crystal & symmetry & case & theory & remark & result \\
\hline
zinc blende GaP & - & hydrogen–vacancy defect pair (H$_{i}$–V$_{P}$), charge +1, spin 1/2, about Cs symmetry, nucleus: P with 4 Ga at 2.35 to 2.38 Å, 2.37 Å from the atom with the most spin, mean of 2 alike & r2SCAN on HSE06 geometries & this charge is never the stable one & net unpaired spin inside the atomic Voronoi polyhedron 0.030 electrons \\
Al$_2$O$_3$(1$\bar{1}$02) (α phase, hydroxylated, terminal OH: 4.1 nm⁻², bridging OH: 4.1 nm⁻²) & - & C atom (bonded to H and 2 C) of intact adsorbed acetylacetone (enol), coverage 0.82 per nm² & r2SCAN on r2SCAN+rVV10 geometries & at best metastable, as a reacted form is lower & ground-state q$_{Bader}$(C) 0.12 e; final-state Bader charge of C, including the core-hole charge -1.25 e; gain in QTAIM electron population of the adsorbate due to the core hole (exaggerates the charge transfer) 0.12 \\
hydroxyl-terminated wurtzite ZnO(0001) with bridging OH at a surface density of 5.6 nm⁻² & - & F atom (in ClF2; bonded to Cl; accepting an H bond from O) of reacted ClF3 (split into ClF2 (on O and Zn) and F (on Zn)), coverage 0.92 per nm² & HSE06 ΔSCF on r2SCAN+rVV10 geometries & its lab check passed, but had no case like this; the slab has an unscreened polarization field; the slab's own field lowers the top's lines by roughly 0.2 eV against the substrate's; other products may be lower; less sure, as electrons probably drifted into a level that the hole pulls down & F 1s binding energy (referenced to the vacuum level of the adsorbate-free surface, calibrated to one measured line) 688.07 eV \\
amorphous In-Zn oxide (In:Zn = 2:1) & - & In atom (with a share of the trapped electrons; neighbours O at 2.06, 2.14, 2.21 and 2.24 Å; nearest metal Zn at 2.73 Å; 5.04 Å from the defect) at interstitial H (charge -1; as a hydroxyl; nearest metals Zn at 2.3 Å, Zn at 2.4 Å, Zn at 2.7 Å, In at 2.7 Å and In at 3.0 Å) & HSE06 on r2SCAN geometries & such values missed their lab check, which had only other elements; a learned potential made the glass; it may ionize in a larger cell; metals trap two of the electrons, and in HSE06 such forms are almost never as stable as charge +1 & ¹¹⁵In NQCC (C_Q) 133 MHz; quadrupole asymmetry parameter η 0.70 \\
C$_2$H$_4$* dissociation to 2 CH$_2$* on the Al termination of Ni$_2$Al$_3$(10$\bar{1}$1) & - & - & rev-vdW-DF2 & not checked against measurements & reaction energy for separately adsorbed reactants and products -0.23 eV \\
a-In–Ga–Zn–O with cation ratio In:Ga:Zn = 3:1:1 & - & In atom (neighbours O at 2.04, 2.16, 2.39 and 2.51 Å; H at 1.73 Å; nearest metal In at 3.19 Å; 1.73 Å from the defect) at an O vacancy holding one H (charge -1; as H on metal; the missing O was bonded to 2 In and 1 Ga; nearest metals In at 2.0 Å, Ga at 2.2 Å, In at 2.3 Å, In at 3.4 Å and Ga at 3.6 Å) & r2SCAN ΔSCF & not checked against measurements; a learned potential made the glass; metals trap two of the electrons, and in HSE06 such forms are almost never as stable as charge +1; without the cell's charged background, about 0.2 eV higher per unit of positive charge & In 3d XPS binding energy shift vs. the mean over In atoms in the defect-free film 0.26 eV \\
α-cristobalite SiO$_2$(101) with a single-silanol density of 4.9 nm⁻² & - & band of the O-H stretch of hydrogen-bonded OH bonded to Si (one mode per cell) at the reacting site after the step O-H* + HfCp2Cl2 → O-Hf(C5H5)2Cl* + HCl, 1.6 nm² cell & GGA-PBEsol & not checked against measurements; the product may have lower forms & out-of-plane IR intensity per cell 180 km/mol \\
(100) slab in vacuum with 7 cation layers cleaved from bulk rock-salt MgO (space group Fm-3m) & - & 3×3 cell, bare, doped with 1 Be for Mg per 79 Å² cell, dopants in the second cation layer & r2SCAN on r2SCAN+rVV10 geometries & not checked against measurements & solution energy (taking up wurtzite BeO and giving off rock-salt MgO) 1.665 eV per Be; E$_{vac}$ offset change vs. undoped film (dopant-side face − far face) -0.32 eV \\
β-Si3N4(0001) with 6.0 F and 6.0 NH per nm² & - & etch step (*N)2(*NH)SiF + HF(g) + H2O(g) → (*N)(*NH)SiF2 + *NH + H2O(g) (HF breaking the Si-N back bond (to *N), with H2O as the proton's relay), 1.50 nm² cell & transition-state theory on HSE06-D3(BJ)//r2SCAN+rVV10 with a CCSD(T) cluster correction & r2SCAN+rVV10 missed its lab check on barriers & common logarithm of the rate coefficient in s⁻¹ for crossing the barrier from the adsorbed state at 25 °C -13.3; common logarithm of the rate coefficient in s⁻¹ for crossing the barrier from the adsorbed state at 250 °C -3.2; common logarithm of the rate coefficient in s⁻¹ for crossing the barrier from the adsorbed state at 600 °C 2.1 \\
OsAl & Pm-3m & free-standing 0.42 nm thick (110) film, 2 atomic layers & RPBE on rescaled r2SCAN geometries & - & DOS at E$_F$ 1.16 states/(eV atom) \\
free-standing single layer of 1T-ZrSe$_2$ with one adsorbed platinum atom & - & - & dielectric-dependent range-separated hybrid r2SCAN & depends on the cell's size; no stable state was found at the charge between them; such values missed their lab check & charge-state transition level (2+/0) referenced to the VBM 0.21 eV; charge-state transition level (2+/0) under the CBM 1.61 eV; Fermi-level position of the +2/0 charge-state transition, with the vacuum level as zero -6.29 eV \\
a-In–Ga–Zn–O with cation ratio In:Ga:Zn = 1:3:2 & - & O atom (neighbours Zn at 1.84 Å (which has 3 O), Ga at 1.94 Å (5 O), In at 2.19 Å (6 O); 2.63 Å from the defect) at interstitial H (charge -1; as H on metal; nearest metals Zn at 1.8 Å, In at 2.0 Å, Zn at 2.0 Å, Ga at 3.1 Å and Zn at 3.6 Å) & LAK ΔSCF on r2SCAN geometries & not checked against measurements; a learned potential made the glass; usually not the lowest form at this charge; includes a lasting rearrangement of the glass; without the cell's charged background, about 0.2 eV higher per unit of positive charge & O 1s XPS binding energy shift vs. the mean over O atoms in the defect-free film -1.02 eV \\
HCOOH* dissociation to HCOO* and H* on Ir(211) with 1.6 preadsorbed methylcyclopentadienyl groups per nm² & - & 1.82 nm² cell & r2SCAN+rVV10//rev-vdW-DF2 & the same calculation in rev-vdW-DF2 missed its lab check on clean surfaces' barriers; the clean surface's cell may differ in width & transition-state energy relative to that on the clean surface, both referenced to the gas phase -0.06 eV \\
water attack on cluster-modeled InAs (In(OH)$_2$(H$_2$O)-AsH$_2$) with In-As bond rupture in aqueous solution & - & 2 further explicit waters, in pure water, hydrolysis & ωB97M-V/SMD//B3LYP-D4 & this method missed its lab check; the metal has fewer neighbors than in many solids, so may react far more easily than its film; the metal may hold too few waters; ωB97M-V's barriers on metals are below measured ones & gas-phase electronic contribution to the activation free energy at 25 °C 159.3 kJ/mol; solvation part of ΔG$_{act}$ (continuum model, T = 25 °C) -43.7 kJ/mol; contribution of the zero-point energy change to the free energy of activation at 25 °C -14.2 kJ/mol; thermal enthalpy term in the activation free energy at 25 °C -2.5 kJ/mol; entropy term (-TΔS) of the free energy barrier at 25 °C 6.2 kJ/mol \\
tetragonal Ru$_2$Al$_3$ & I4/mmm & free-standing 1.34 nm diameter [100] nanowire, 32 atoms per repeat, as Al19Ru13 & PBEsol on rescaled r2SCAN geometries & its moments gain little, and may vanish with more k-points & DOS at E$_F$ 0.489 states/(eV atom) \\
amorphous Ga-Zn oxide (Ga:Zn = 1:2) & - & O atom (bonded to 2 Ga and 1 Zn; 2.75 Å from the defect) at an O vacancy holding one H (charge +1; as H on metal; the missing O was bonded to 2 Ga and 1 Zn; nearest metals Zn at 1.9 Å, Ga at 2.0 Å, Ga at 2.4 Å, Zn at 3.2 Å and Ga at 3.3 Å) & r²SCAN & not checked against measurements; a learned potential made the glass; without the cell's charged background, about 0.2 eV higher per unit of positive charge; with the core hole its sign may differ & ΔE$_B$(O 1s, initial state) with respect to the pristine-film O average 0.30 eV; change in the atom's initial-state O 1s binding energy on introducing the defect 0.37 eV \\
2H-WSe2 & P63/mmc & Re on W's site, net spin 1 μB at charge 0 and 0 μB at charge -1 & DD-r2SCAN & such values missed their lab check & ΔE$_{rel}$ at q = 0, initial geometry q = -1 0.19 eV; Huang-Rhys parameter for charge state 0, from the relaxed geometry of charge state -1 13; effective harmonic phonon energy of the q = 0 potential energy curve in the 0/-1 configuration coordinate diagram 14 meV; ΔE$_{rel}$ at q = -1, initial geometry q = 0 0.14 eV; Huang-Rhys parameter for charge state -1, from the relaxed geometry of charge state 0 9.6; effective harmonic phonon energy of the q = -1 potential energy curve in the 0/-1 configuration coordinate diagram 14 meV \\
bare (110) surface of RuO$_2$ & - & ordered monolayer of the carboxylic acid C13H26O2 (R-COOH → RCOO* + H*, R = dodecyl, H* on a surface anion), 3.4 molecules per nm², 2 per cell & rev-vdW-DF2 & not checked against measurements; r2SCAN+rVV10's magnetism here may be an artefact; without spin, though the layer may be magnetic & energy of reaction per attached molecule starting from the unfunctionalised substrate and the gas (negative if downhill) -3.27 eV; reaction energy per unit area relative to the uncoated surface and gas-phase molecules (negative = favorable) -11.1 eV/nm² \\
ordered Hf$_{0.5}$Zr$_{0.5}$O$_2$ & Pc & titanium–lanthanum defect pair (Ti$_{Hf}$–La$_{Zr}$), polar orthorhombic phase, Hf and Zr in alternate (001) planes, charge 0, spin 1/2, about C1 symmetry, nucleus: Zr with 7 O at 2.03 to 2.29 Å, 2.17 Å from the atom with the most spin & HSE & a lower, rearranged state exists & ⁹¹Zr quadrupole coupling constant C$_Q$ 34.9 MHz; η 0.23; net unpaired spin inside the atomic Voronoi polyhedron -0.016 electrons; s-orbital spin population in the atom's PAW sphere -0.003 electrons; PAW-sphere p spin population of the atom -0.001 electrons; N$_d$↑ − N$_d$↓ in the atom's PAW sphere -0.011 electrons \\
cubic InAs & F$\bar{4}$3m & in shear on (001) along [100], other stresses relaxed & r²SCAN & - & volume strain ε$_V$ under 1.4% applied shear strain 0.0 %; volume strain ε$_V$ under 3.5% applied shear strain 0.0 %; volume strain ε$_V$ under 7% applied shear strain 0.0 %; volume strain ε$_V$ under 10.5% applied shear strain -0.1 %; volume strain ε$_V$ under 14% applied shear strain -0.1 %; volume strain ε$_V$ under 17.5% applied shear strain -0.1 % \\
MoP & P-6m2 & Pd on P's site, rich limits set by the pure elements or spontaneous vacancies, ignoring other compounds & PBEsol on r2SCAN geometries & not checked against measurements & dissolution energy of Pd from bulk Pd (Mo-rich) 1.72 eV; dissolution energy of Pd from bulk Pd (P-rich) 3.25 eV \\
rutile SnO$_2$ & - & vanadium-on-tin substitution, in its lowest form at each charge & HSE & the supercell may bias an open shell's anisotropy; not checked against measurements & strain derivative of the defect formation energy, dE_f/dε, for biaxial tension in the (001) plane, q = -1, E$_F$ at the VBM 35 meV/%; slope of defect formation energy vs. tensile strain, uniaxial stress along [100], charge -1, Fermi level at the valence band edge 7 meV/% \\
hexagonal Ru & P6$_3$/mmc & cleavage through a sheet of Co on Ru sites in the (0001) plane, 15.79 Co per nm² or 1 per primitive cell of the plane, neutral cell, cut between atomic planes 2.13 Å apart & r²SCAN & - & largest magnetic moment on any atom after complete rigid separation 2.05 Bohr magnetons \\
rutile GeO2 & P42/mnm & N on O's site next to N on O's site, charge +1, spin 1/2, about C1 symmetry, nucleus: Ge with 5 O at 1.86 to 1.94 Å and 1 N at 1.96 Å, 2.74 Å from the atom with the most spin & PBEsol on HSE06 geometries & this charge is never the stable one & germanium-73 quadrupole coupling constant (QCC) 28.7 MHz; net unpaired spin inside the atomic Voronoi polyhedron 0.014 electrons \\